DFT results

- Ru (ruthenium) (#194), decohesion between adjacent (11-20) planes, interlayer spacing 1.35 Å at the cleavage plane: r2SCAN (remark: r2SCAN probably overstates the clean faces' magnetism) maximum local magnetic moment at a rigid opening of 1.4 Å 0.80 μB, maximum local magnetic moment at a rigid opening of 1.9 Å 1.04 μB, maximum local magnetic moment at a rigid opening of 2.6 Å 1.11 μB, maximum local magnetic moment at a rigid opening of 3.6 Å 1.11 μB, largest local moment μ_max in the unrelaxed, widely separated halves 1.10 μB
- cubic gallium phosphide, point defect Sn_{P}, charge -1, defect conc. 1E20 cm-3, w/o free-carrier scattering: HSE06 (partly with r2SCAN force constants) + T-matrix and Boltzmann transport (remark: the same calculation in r2SCAN missed its lab check on dopants that give free carriers; the defect's scattering is probably a little low) mean phonon-defect scattering rate τ⁻¹ at a frequency of 0.5 THz 0.019 ns⁻¹, mean phonon-defect scattering rate τ⁻¹ at a frequency of 1 THz 0.40 ns⁻¹, mean phonon-defect scattering rate τ⁻¹ at a frequency of 1.5 THz 4.1 ns⁻¹, mean phonon-defect scattering rate τ⁻¹ at a frequency of 2 THz 72 ns⁻¹, mean phonon-defect scattering rate τ⁻¹ at a frequency of 3 THz 80 ns⁻¹
- gaseous CFCl3, name: trichlorofluoromethane: B2GP-PLYP-D3(BJ)//ωB97X-D3(BJ) (remark: not checked against measurements) adiabatic ionization energy (AIE) with the cation as a loose complex of fragments 11.07 eV, EA_ad (anion greatly elongated) 0.90 eV, VDE of the anion (substantial bond elongation) 2.88 eV
- amorphous SiO2 surface with an OH density of 4.1 nm⁻², reaction [CHO2]* + Ru(tmm)(CO)3 → [CHO2]Ru(tmm)(CO)2* + CO (Ru(tmm)(CO)3 = tricarbonyl(trimethylenemethane)ruthenium) at a full inhibitor layer of HCOOH (bound by HCOOH + OH* → CHO2* + H2O; 4.1 per nm²), less one molecule per cell,, 1.45 nm² surface unit cell: optB88-vdW//r2SCAN+rVV10 (remark: not checked against measurements; one patch of a glass that a learned potential made; the slab has a lower form) reaction energy from the separated reactants to the adsorbed products 0.43 eV, ΔE, separated reactants → separated products 0.62 eV